Computed values

1. a-InGaZnO4 functionalized with OH at 6.9 groups/nm², F atom (bonded to Si; F-Si 1.63 Å; one of 2 alike) of intact adsorbed SiF4, coverage 0.86 × 10¹⁴ cm⁻²: PBEsol ΔSCF on r2SCAN+rVV10 geometries (remark: its lab check passed, but had no case like this; one small patch, and a learned potential made the glass; the surface is metastable, as it has a lower form; a bond of the surface opens) F 1s core-electron binding energy (CEBE) from the adsorbate-free substrate's vacuum level on a scale anchored to one measured line 690.49 eV
2. a-SiO2 functionalized with OH at 4.1 groups/nm², F atom (bonded to Si of the surface) of reacted BF3 (split into BF2 (on O) and F (on Si)), coverage 0.69 × 10¹⁴ cm⁻²: PBEsol ΔSCF on r2SCAN+rVV10 geometries (remark: its lab check passed, but had no case like this; one small patch, and a learned potential made the glass; the surface is metastable, as it has a lower form; other products may be lower) F 1s core-electron binding energy (CEBE) from the adsorbate-free substrate's vacuum level on a scale anchored to one measured line 693.17 eV
3. amorphous HfO2 with 6.7 OH per nm², F atom (bonded to C; one of 5 alike) of intact adsorbed hexafluoroacetylacetone (enol), coverage 0.84 per nm²: r2SCAN ΔSCF on r2SCAN+rVV10 geometries (remark: its lab check passed, but had no case like this; one small patch, and a learned potential made the glass; at best metastable, as a reacted form is lower; a bond of the surface opens) F 1s core-electron binding energy (CEBE) from the adsorbate-free substrate's vacuum level on a scale anchored to one measured line 692.98 eV
4. hydroxylated α-Al2O3(0001), with 15.3 bridging OH per nm², F atom (in F5W; bonded to W; accepting an H bond from O; one of 4 alike) of the adsorbed product of the step O-H* + WF6 → O-WF5* + HF, coverage 0.73 per nm²: r2SCAN ΔSCF on r2SCAN+rVV10 geometries (remark: its lab check passed, but had no case like this; the product may have lower forms) F 1s core-electron binding energy (CEBE) from the adsorbate-free substrate's vacuum level on a scale anchored to one measured line 689.94 eV
5. bare Ru(0001), F atom (in F5Mo; bonded to Mo) of the adsorbed product of the step MoF6 → MoF5* + F*, coverage 0.99 per nm²: RPBE ΔSCF on r2SCAN+rVV10 geometries (remark: its lab check passed, but had no case like this; the product may have lower forms) F 1s core-level binding energy relative to EF (calibrated against one experimental peak) 683.92 eV
6. bare Cu(111) surface, F atom (bonded to Mo, and to Cu of the surface; one of 3 alike) of intact adsorbed MoF6, coverage 1.14 × 10¹⁴ cm⁻²: PBEsol ΔSCF on r2SCAN+rVV10 geometries (remark: its lab check passed, but had no case like this) F 1s core-level binding energy relative to EF (calibrated against one experimental peak) 683.89 eV
7. bare RuAl (110) substrate, F atom (bonded to 2 Al and Ru of the surface) of reacted WF6 (split into F4W (on Al and Ru) and 2 × F (on Al and Ru)), coverage 1.00 × 10¹⁴ cm⁻²: r2SCAN ΔSCF on r2SCAN+rVV10 geometries (remark: its lab check passed, but had no case like this; other products may be lower) F 1s core-level binding energy relative to EF (calibrated against one experimental peak) 684.68 eV
8. clean (100) surface of silicon with p(2×2) ordering of buckled dimers, F atom (bonded to Si of the surface; one of 2 alike) of reacted octafluorocyclobutane (split into C4F6 (with no bond to the surface) and 2 × F (on Si)), coverage 0.85 × 10¹⁴ cm⁻²: PBEsol ΔSCF on r2SCAN+rVV10 geometries (remark: its lab check passed, but had no case like this; other products may be lower) F 1s core-electron binding energy (CEBE) from the adsorbate-free substrate's vacuum level on a scale anchored to one measured line 690.37 eV
9. a-Si3N4 surface at coverages of 4.3 nm⁻² for NH2 and 4.3 nm⁻² for NH, F atom (bonded to Si of the surface) of reacted NF3 (split into N2 (with N from the slab, with no bond to the surface), 2 × F (on Si) and HF (with H from the slab, with no bond to the surface)), coverage 0.86 × 10¹⁴ cm⁻²: r2SCAN ΔSCF on r2SCAN+rVV10 geometries (remark: its lab check passed, but had no case like this; one small patch, and a learned potential made the glass; the surface is metastable, as it has a lower form; other products may be lower) F 1s core-electron binding energy (CEBE) from the adsorbate-free substrate's vacuum level on a scale anchored to one measured line 690.01 eV
10. CoSi2(111) without adsorbates, its outer trilayer consisting of one Co plane between two Si planes, F atom (in CF; bonded to C) of reacted CF2 (split into CF (on Co and Si) and F (on Si)), coverage 0.91 × 10¹⁴ cm⁻²: RPBE ΔSCF on r2SCAN+rVV10 geometries (remark: its lab check passed, but had no case like this; other products may be lower) F 1s core-level binding energy relative to EF (calibrated against one experimental peak) 684.71 eV
11. bare Mo(110), F atom (bonded to N; one of 3 alike) of intact adsorbed NF3, coverage 0.89 per nm²: r2SCAN ΔSCF on r2SCAN+rVV10 geometries (remark: its lab check passed, but had no case like this; at best metastable, as a reacted form is lower) F 1s core-level binding energy relative to EF (calibrated against one experimental peak) 686.03 eV